* Ba3MgFe2O9 (P-3m1, No. 164), neutral Va_Fe center, cell size N_atoms = 30: DFT-PBEsol net spin magnetic moment per cell 2 Bohr magnetons, maximum local spin moment 2.096 Bohr magnetons
* Nb5Mo (Cmmm, No. 65): PBEsol+DMFT largest persistent d-electron local moment in the paramagnet 0.109 Bohr magnetons, largest instantaneous d-shell magnetic moment 1.750 Bohr magnetons, quasi-particle mass in units of the bare band mass 1.111
* GaAl3B2P6 (C2), neutral Al-on-P antisite (next to 2 Al and 2 B), 36-atom cell, from the pure elements: DFT-r2SCAN E_form 2.53 eV
* GeSi5 (P-6m2), As substituting for Si (site 2 of 5), 1 in 40: DFT-r2SCAN length of lattice vector a 3.866 angstrom, lattice constant c 19.10 angstrom, ⟨d⟩ from the doped site to its 4 NNs 2.461 angstrom, ΔV/V (per-atom volumes) 0.310 %
* NaLi2Rh3S6 (R-3, No. 148): DFT-PBEsol aggregate compressional wave velocity V_P 5.201 km s⁻¹, transverse sound velocity v_t of the polycrystalline aggregate 2.859 km s⁻¹, Debye temperature from elastic constants 374.9 K
* BaVO3Cl (Pnma, No. 62), I_Cl center, 1/8 substitution: rev-vdW-DF2 (remark: doubtful: it includes the strain energy of another functional's geometry) substitution energy E_sub 1.57 eV
* Co2NiAl3 (P3m1), (11-20) surface, 6.7 Å film: DFT-HSE06 (remark: doubtful) workfunction 4.16 eV
* LaRhP (I41md, No. 109), Sb_P center, 1/10 substitution: DFT-r2SCAN length of lattice vector a 4.175 angstrom, lattice constant c 14.48 angstrom, ⟨d⟩ from the doped site to its 3 NNs 2.631 angstrom, ΔV/V (per-atom volumes) 2.304 %
* KGdPdO3 (100) surface (C2/m, No. 12), 6.3 Å thick layer: HSEsol CBM depth below vacuum 1.92 eV
* Au2SnSb (R3m): DFT-PBEsol formation energy from the elements -0.06 eV atom⁻¹
* Ir2HgO6 (P-31m, No. 162), neutral Va_O center, pure-element reservoirs, 27-atom supercell: DFT-r2SCAN E_form 2.12 eV
* MgLaRu (P31m), Ni substituting for Ru (next to 3 La and 6 Mg), 1 in 9: DFT-r2SCAN D(E) averaged from about 0.4 eV below to about 0.4 eV above E_F 0.533 states/eV per atom
* Pb6STe4Se (Cm, No. 8): DFT-HSE06 (remark: doubtful: the cells may differ in a second way, such as a distortion that only some of them made, so their differences needn't come from the stated change) ρ_calc 7.979 g/cm^3, mean nearest-neighbour (NN) spacing 3.081 angstrom, lattice constant c 7.822 angstrom
* rhombohedral Bi2Se3 (R-3m), Ta substituting for Bi, 1 in 14: DFT-r2SCAN (remark: doubtful: it includes the strain energy of another functional's geometry) substitution energy E_sub 0.17 eV
* ZrRhAl5 (P4/mmm, No. 123), neutral Va_Rh center, cell size N_atoms = 28: DFT-PBEsol D(E) averaged from about 0.4 eV below to about 0.4 eV above E_F 0.348 states/eV per atom
* Cu2ZnGeTe4 (I-42m, No. 121), Ta_Cu center, 1/8 substitution: SevenNet-0+D3(BJ) (machine-learned potential) substitution energy E_sub 1.41 eV
* Zr2TaNb3N6 (Pm, No. 6), O_N center (next to 3 Nb and 3 Zr), 1/12 substitution: DFT-PBEsol (remark: doubtful: it relaxed to a cell whose proportions differ from the given one's by over 8%) D(E) averaged from about 0.4 eV below to about 0.4 eV above E_F 0.317 states/eV per atom
* Ga2SeS (R3m, No. 160), free-standing 2D crystal, 1L nanosheet: DFT (LDA) computed electronic band gap 2.34 eV
* W3Mo13 (Amm2, No. 38), neutral Va_Mo center (site 3 of 7), cell size N_atoms = 32: DFT-r2SCAN mean outward displacement of first-shell atoms from the defect site -0.011 angstrom, maximum change in position of a host atom 0.031 angstrom
* ScHfTe4 (P2/m, No. 10): DFT-r2SCAN D(E) averaged from about 0.2 eV below to about 0.2 eV above E_F 0.350 states/eV per atom
* TiNb3Al6Pt6 (Pmm2, No. 25): r2SCAN+D3(BJ) D(E) averaged from about 0.4 eV below to about 0.4 eV above E_F 0.591 states/eV per atom, mixing enthalpy with respect to Pmmn Nb2Al3Pt3 and Pmmn Ti2Al3Pt3 -10.50 meV atom⁻¹
* MnPd2Ga (P4/mmm, No. 123), neutral Pd_Ga center, pure-element reservoirs, 32-atom supercell: DFT-r2SCAN (remark: doubtful: it includes the strain energy of another functional's geometry) E_form -0.01 eV
* Cs2SnHgBr6 (R-3, No. 148): DFT (LDA) computed electronic band gap 0.21 eV
* BiGaTeO6 (P312), (11-20) surface, 5.2 Å film: DFT-PBEsol VBM depth below vacuum 7.28 eV